Computed values

With PW91, we obtain for ordered InP0.5As0.25Sb0.25 (No. 115) (+1.5% biaxial strain in the (001) plane) a total energy per atom referenced to zero strain of 2.459 meV per atom and a mean in-plane stress σ∥ (positive = tensile) of 1.040 GPa.

With r2SCAN meta-GGA, we obtain for Ge5Sn (No. 156) a volume of 24.9 A^3/atom.

Calculations on MgLa6Al (No. 123) (+1% uniaxial strain along [001]) with DFT (PBEsol) yield a volume of 30.4 A^3/atom.

With SevenNet-l3i5 (machine-learned potential), we obtain for InGaTe3 (No. 12) a volume of 33.8 A^3/atom.

With PBE+D3(BJ), we obtain for a freestanding sheet of CuAlAsI (remark: doubtful) an electron work function of 4.24 eV.

Calculations on Ta2NbC3 (No. 71) (-2.4% uniaxial strain along [100]) with DFT (PBEsol) yield a unit-cell parameter a of 3.068 angstrom, a unit cell dimension b of 4.459 angstrom, a c-axis length of 9.519 angstrom, a ρ_calc of 12.52 g/cm^3, a ⟨dNN⟩ of 2.203 angstrom and a min. Ta–1NN distance of 2.198 angstrom.

With PET-OMat-S (machine-learned potential), we obtain for ordered Hg0.25Zn0.75S (No. 156) a volume of 21.8 A^3/atom.

With DFT (PBEsol), we obtain for Ag2NiGeTe4 (No. 121) a volume of 22.9 A^3/atom.

Calculations on Hf3SnO8 (No. 38) with DFT (PBE) yield a formation energy per atom of -2.92 eV per atom.

Calculations on TaNbC2 (Cm) (-0.5% uniaxial strain along [001]) with DFT (PBEsol) yield a volume of 11.0 A^3/atom.

Calculations on ordered W0.5Mo0.5Al5 (No. 149) (+1.5% uniaxial strain along [1-100]) with EAM (force field) yield a volume of 17.1 A^3/atom.

Calculations on Mn2PCl (No. 8) (+1.2% biaxial strain in the (001) plane) with DFT (PBEsol) yield a density of states within about 0.4 eV of the Fermi energy of 0.662 states/eV per atom, a max. atomic spin moment ms of 3.245 μ_B, a total energy per atom referenced to zero strain of 1.860 meV per atom and a mean in-plane stress σ∥ (positive = tensile) of 1.594 GPa.